DFT results

| Formula | Symmetry | Case | Theory | Calculated VBM–CBM gap [eV] |
|---|---|---|---|---|
| AgZn2AlS4 | I-42m | - | HSE06 | 3.11 |
| Cu₄Sn₂Se₃STe₂ | P1 | - | GGA-PBEsol | 0.00 |
| Pb2SnGeP4 | I-4 | on the lattice of Cd2SnGeP4 | mBEEF | 0.00 |
| TiAg₅ | P-62m | - | WC | 0.00 |